We ran PBE on MgCd2Zn2S5 [R3m] (at 2 GPa) and found that its cell volume per atom is 22 Å³/atom.